First-principles data

[DFT (r2SCAN)] ordered Na0.5Li0.5F [R-3m, rhombohedral]: non-SOC r2SCAN band gap = 8.24 eV
[r2SCAN+rVV10] AuInS2 [I-42m, tetragonal]: average Bader volume per Au atom = 26.7 Å^3, average Bader volume per In atom = 17.3 Å^3, average Bader volume per S atom = 28.4 Å^3
[r2SCAN+U] TlAgCu2F8 [I422]: abs(C_Q) for Cu = 88.6 MHz, highest Cu NQR frequency = 44.3 MHz, principal component of the electric field gradient at the fluorine site = 9.80 ×10²¹ V/m², F-site field-gradient asymmetry parameter = 0.71
[r2SCAN+rVV10] NaPaS3 [R-3, rhombohedral]: splitting of the top two valence bands = 0.00 eV
[DFT (r2SCAN)] SrIrF6 [Fm-3m, cubic]: average Bader volume per Sr atom = 17.8 Å^3, average Bader volume per Ir atom = 12.2 Å^3, average Bader volume per F atom = 16.8 Å^3
[DFT (r2SCAN)] Pd8AuSi2 [Immm]: Pd 4d PDOS at E_F (states/eV/Pd atom) = 0.28, Au 5d PDOS at E_F (states/eV/Au atom) = 0.21, Si 3p PDOS at E_F (states/eV/Si atom) = 0.34
[DFT (r2SCAN)] NbVGe4 [C2/m]: average Bader volume per Nb atom = 14.4 Å^3, average Bader volume per V atom = 10.9 Å^3, average Bader volume per Ge atom = 16.8 Å^3
[r2SCAN+U] Sr2CrTiO6 [C2/m, monoclinic]: B/G = 1.69, longitudinal wave speed c_L = 7.94 km s⁻¹, v_t = 4.56 km s⁻¹, Debye-averaged speed of sound = 5.07 km s⁻¹, characteristic Debye temperature Θ = 668 K, κ_min = 1.9 W/mK
[DFT (r2SCAN)] Li2PuSe3 [C2/m, monoclinic]: average partial charge on lithium by Bader partitioning = 0.91 e, average partial charge on plutonium by Bader partitioning = 1.83 e, average partial charge on selenium by Bader partitioning = -1.21 e
[r2SCAN+rVV10] Ta3CSe3 [R-3, rhombohedral]: free-carrier plasma energy without interband screening = 1.58 eV, lowest unscreened intraband plasma energy over electric-field directions = 1.37 eV, lowest plasmon energy = 21.45 eV, percentage of solar radiation absorbed by an opaque slab = 55 %, fraction of daylight transmitted by a 10-nm-thick film = 31 %, spectral extent of optical hyperbolicity = 0.00 eV
[DFT (r2SCAN)] La2Ni15Cu2 [R-3m, rhombohedral]: La 5d PDOS at E_F (states/eV/La atom) = 0.25, La 4f PDOS at E_F (states/eV/La atom) = 0.043, Ni 3d PDOS at E_F (states/eV/Ni atom) = 1.08, Cu 3d PDOS at E_F (states/eV/Cu atom) = 0.18
[DFT (r2SCAN)] AuIn8Sn2 [C2/m, monoclinic]: single-crystal elastic constant C46 = -2.6 GPa
[DFT (r2SCAN)] Ba2Ni5Ge4 [C2/m, monoclinic]: average partial charge on barium by Bader partitioning = 1.25 e, average partial charge on nickel by Bader partitioning = -0.23 e, average partial charge on germanium by Bader partitioning = -0.34 e
[r2SCAN+U] Li2Co(CO3)(SO4) [P2_1/m, monoclinic]: formation energy relative to the convex hull = 76 meV per atom, ρ_calc = 2.79 g/cm3
[r2SCAN+rVV10 shifted to the HSE06 gap] C8H12Cl4FeN6 [P-1, triclinic]: n(589 nm) at 64° from the a axis = 0.04, refractive index at 589 nm at 30° to the c axis = 1.84, n(589 nm) at 32° from the a axis = 2.14
[DFT (r2SCAN)] PdCuAl2 [Fm-3m, cubic]: reflectivity at 450 nm = 56 %, reflectivity at 550 nm = 57 %, reflectivity at 633 nm = 54 %, reflectivity at 650 nm = 53 %